First-principles data

| Crystal | Symmetry | Theory | Calculated band-gap energy [eV] |
|---|---|---|---|
| Fe4Ir2GaGe | P-4m2 | PBEsol+SOC | 0.00 |